[PBE0-D3(BJ)/SMD//B3LYP-D4] solution-phase reaction H2O + GeHF(SiH3)2 → GeHF(OH)(SiH3) + SiH4 (solvent: water), undissociated molecules at 1 mol/L in pure water, no explicit solvent (remark: checked against only a few measurements): Gibbs energy of reaction at 25 °C = -19.5 kJ/mol
[ωB97M-V/C-PCM//B3LYP-D4] the aqueous reaction H2O + AlCl2(AsH2)(H2O) → AsH3 + AlCl2(OH)(H2O), undissociated molecules at 1 mol/L in pure water, no explicit solvent (remark: checked against only a few measurements): Gibbs energy of reaction at 25 °C = -84.1 kJ/mol
[PBE0-D3(BJ)/SMD//B3LYP-D4] the aqueous reaction H2O2 + GeF(OH)2(OSiH3) → GeF(OH)2(OOH) + SiH3(OH), undissociated molecules at 1 mol/L in pure water, no explicit solvent (remark: checked against only a few measurements): Gibbs energy of reaction at 25 °C = 23.7 kJ/mol
[LC-ωPBE-D3(BJ)/SMD//B3LYP-D4] the aqueous reaction SiH2F2 + H2O2 → H2O + SiHF2(OH), undissociated molecules at 1 mol/L in pure water, no explicit solvent (remark: checked against only a few measurements): Gibbs energy of reaction at 25 °C = -454.0 kJ/mol
[ωB97M-V/C-PCM//B3LYP-D4] formation of SiF(OH)3 and Ge(OH)4 from HF and Si(OH)3(OGe(OH)3) in an aqueous medium, undissociated molecules at 1 mol/L in pure water, no explicit solvent (remark: checked against only a few measurements): Gibbs energy of reaction at 25 °C = -31.8 kJ/mol
[LC-ωPBE-D3(BJ)/SMD//B3LYP-D4] the aqueous reaction H3PO4 + SiF2(OH)(OSiF3) → SiF3(OP(O)(OH)2) + SiF2(OH)2, undissociated molecules at 1 mol/L in pure water, no explicit solvent (remark: checked against only a few measurements): Gibbs energy of reaction at 25 °C = 13.4 kJ/mol
[r2SCAN-D4/SMD//B3LYP-D4] the aqueous reaction H2O2 + GeH(OH)(GeH3)2 → H2O + GeH(OH)(GeH3)(OGeH3), undissociated molecules at 1 mol/L in pure water, no explicit solvent (remark: checked against only a few measurements): Gibbs energy of reaction at 25 °C = -360.7 kJ/mol
[r2SCAN-D4/SMD//B3LYP-D4] formation of Sn(OH)3(CH3) and SnF(OH)3 from HF and Sn(OH)2(CH3)(OSn(OH)3) in an aqueous medium, undissociated molecules at 1 mol/L in pure water, no explicit solvent (remark: checked against only a few measurements; the continuum hydrates HF too weakly): Gibbs energy of reaction at 25 °C = -31.0 kJ/mol
[DLPNO-CCSD(T)/CBS//B3LYP-D4 plus ωB97M-V/SMD solvation] solution-phase reaction NH3 + Si(OH)3(SiH3) → Si(OH)3(NH2) + SiH4 (solvent: water), undissociated molecules at 1 mol/L in pure water, no explicit solvent (remark: checked against only a few measurements): Gibbs energy of reaction at 25 °C = -80.9 kJ/mol
[r2SCAN-D4/SMD//B3LYP-D4] solution-phase reaction Si(NH2)(NHSiH3)3 + H2O → NH3 + Si(OH)(NHSiH3)3 (solvent: water), undissociated molecules at 1 mol/L in pure water, no explicit solvent (remark: checked against only a few measurements): Gibbs energy of reaction at 25 °C = -52.7 kJ/mol
[ωB97M-V/SMD//B3LYP-D4] the aqueous reaction H2O2 + SiH(SiH3)2(SiH2OH) → H2O + SiH(SiH3)2(OSiH2OH), undissociated molecules at 1 mol/L in pure water, no explicit solvent (remark: checked against only a few measurements): Gibbs energy of reaction at 25 °C = -511.2 kJ/mol, electronic energy of reaction = -528.2 kJ/mol
[ωB97M-V/C-PCM//B3LYP-D4] solution-phase reaction HF + SiH2(OH)(PH2) → SiH2F(OH) + PH3 (solvent: water), undissociated molecules at 1 mol/L in pure water, no explicit solvent (remark: checked against only a few measurements): Gibbs energy of reaction at 25 °C = -125.1 kJ/mol
[r2SCAN-D4/SMD//B3LYP-D4] solution-phase reaction H2O + Si(OH)(GeH3)3 → Si(OH)2(GeH3)2 + GeH4 (solvent: water), undissociated molecules at 1 mol/L in pure water, no explicit solvent (remark: checked against only a few measurements): Gibbs energy of reaction at 25 °C = -81.2 kJ/mol
[DLPNO-CCSD(T)/CBS//B3LYP-D4 plus ωB97M-V/SMD solvation] the aqueous reaction CH3C(O)OOH + SiH(OH)(CH3)(SiH3) → CH3COOH + Si(OH)2(CH3)(SiH3), undissociated molecules at 1 mol/L in pure water, no explicit solvent (remark: checked against only a few measurements): Gibbs energy of reaction at 25 °C = -453.0 kJ/mol
[ωB97M-V/C-PCM//B3LYP-D4] aqueous reaction H3PO4 + [Si(OH)3(OGa(OH)3)]⁻ → [P(O)(OH)2(OGa(OH)3)]⁻ + Si(OH)4, undissociated molecules at 1 mol/L in pure water, no explicit solvent (remark: checked against only a few measurements): Gibbs energy of reaction at 25 °C = -41.4 kJ/mol
[PBE0-D3(BJ)/SMD//B3LYP-D4] aqueous reaction SiF2(NH2)(N(SiH3)2) + H3PO4 → SiF2(NH2)(OP(O)(OH)2) + SiH3(NHSiH3), undissociated molecules at 1 mol/L in pure water, no explicit solvent (remark: checked against only a few measurements): Gibbs energy of reaction at 25 °C = -25.4 kJ/mol